Calculated properties

r2SCAN shifted to the HSE06 gap predicts that Rb3HfF7 (space group Cm) has a lowest photon energy with direct absorption coefficient α_dir ≥ 1 μm⁻¹ of 8.46 eV, a calculated absorption onset energy minus bandgap of 0.41 eV, a lowest photon energy with direct absorption coefficient α_dir ≥ 10 μm⁻¹ of 9.74 eV, a linear absorption coefficient (direct transitions, 589 nm) of 0.00 per μm and a maximum theoretical PV efficiency for a 0.5-micrometer-thick absorber (direct absorption only) of 0.0 %.
r²SCAN predicts that Y2MnFeGe2C (space group Cm) has an elastic tensor component C11 of 195 GPa, an elastic tensor component C12 of 50.6 GPa, an elastic tensor component C13 of 31.2 GPa, an elastic tensor component C22 of 187 GPa, an elastic tensor component C23 of 92.4 GPa and an elastic tensor component C33 of 159 GPa.
r²SCAN predicts that PtAgIn4 (space group P4/mmm) has a cell volume per atom of 22.9 A^3/atom.
r²SCAN predicts that Ti5NiRu4 (space group P4/mmm) has a ħω_p of 3.00 eV, a r.m.s. Fermi speed of 3.79 ×10⁵ m/s, a figure of merit ρ0λ of 25.1 ×10⁻¹⁶ Ω m², a lowest Drude plasma frequency of 2.73 eV, a maximum Drude plasma frequency of 3.13 eV and a resistivity scaling figure of merit ρλ for the best axis of 24.4 ×10⁻¹⁶ Ω m².
r²SCAN gives Sc4MnZn3 (space group P4/mmm) a Sc 3d partial density of states at the Fermi level per eV per Sc atom of 1.18, a Mn 3d partial density of states at the Fermi level per eV per Mn atom of 1.05 and a Zn 3d partial density of states at the Fermi level per eV per Zn atom of 0.020.
r²SCAN gives Hf6Al7 (space group R-3m) a worst-axis ρ0λ of 32.9 ×10⁻¹⁶ Ω m².
r²SCAN predicts that Sr4AgGa3 (space group Pmm2) has a lightness (L*) of 74, a colour parameter a* of 2, a CIELAB b* of -1 and a CIELAB chroma of 2.
r²SCAN predicts that Mg3Rh2Cu (space group P4/mmm) has an occupation n_4d per Rh atom of 8.9, a barycentre of the filled part of the Rh 4d band referenced to the Fermi energy of -1.91 eV, an occupation n_3d per Cu atom of 9.8 and a barycentre of the filled part of the Cu 3d band referenced to the Fermi energy of -3.17 eV.
r²SCAN gives WNi2Cu (space group P4/mmm) an occupation n_5d per W atom of 5.1, a barycentre of the filled part of the W 5d band referenced to the Fermi energy of -3.29 eV, an occupation n_3d per Ni atom of 8.8, a barycentre of the filled part of the Ni 3d band referenced to the Fermi energy of -2.06 eV, an occupation n_3d per Cu atom of 9.8 and a barycentre of the filled part of the Cu 3d band referenced to the Fermi energy of -2.76 eV.
r²SCAN gives Sc5HfZn4 (space group P4/mmm) an average interband ε₂ between 800 and 2500 nm of 22.
r²SCAN predicts that YPd4Sn (space group C2/m) has a cell volume per atom of 17.7 A^3/atom.
r²SCAN predicts that Sc3Mg3Zn2 (space group R3m) has a width of the hyperbolic frequency range of 0.00 eV and an average interband ε₂ between 800 and 2500 nm of 34.